First-principles data

DFT-r2SCAN predicts that MgTa2O6 [C2/m] (remark: doubtful: the cells may differ in a second way, such as a distortion that only some of them made, so their differences needn't come from the stated change) has a relative permittivity ε_r (electronic contribution, averaged over directions) of 3.855.

DFT (LDA) predicts that AsBa₄BrSe₂ [P2/m] has an average electron effective mass of 0.34 m_e.